DFT results

crystal  space group  case  functional  remark  result
TiGa  P-1  neutral H in an interstitial position, 32-atom supercell, Ti-rich conditions  DFT-HSE06  doubtful: it includes the strain energy of another functional's geometry  formation energy E_f -0.59 eV
IrCo2Ag  R-3m  (11-20) facet, d_slab = 4.0 Å  DFT-PBEsol  -  average nearest-neighbor distance ⟨dNN⟩ 2.418 Å; distance between the top and bottom atomic planes of the slab 2.923 Å; smallest interatomic separation 2.158 Å
La2Rh2In  P4/mbm  substitutional Y impurity at the La site, 1 in every 12 substituted  rev-vdW-DF2  doubtful: it includes the strain energy of another functional's geometry  substitutional energy -0.15 eV
Hf3S3Se2Te  -  sheet  SCAN+rVV10  -  CBM depth below vacuum 4.88 eV
CsLi2BiBr6  R-3  (11-20) facet, d_slab = 3.5 Å  DFT-r2SCAN  -  CBM depth below vacuum 5.27 eV
In2Al4N5As  P3m1  substitutional Zn impurity at the In site (site 1 of 2), 1 in every 6 substituted  DFT-r2SCAN  -  substitutional energy -0.96 eV
RuB2  Pmmn  Nb substituting for Ru, 1 in 8  r²SCAN-L  -  N(E) within ~0.4 eV of EF 0.219 states/eV per atom
Ti7FeIn4N4  C2/m  close pair  PET-OMat-S (machine-learned potential)  -  pairwise interaction energy ΔE_int (positive = repulsive) 0.086 eV